First-principles data

Task: estimate the HISS result for HfZrSn2Se4Te4 (C2/m) (remark: doubtful: it includes the strain energy of another functional's geometry).
Answer: energy of mixing from HfSnSe2Te2 and ZrSnSe2Te2 in the P-3m1 structure 0.057 meV/atom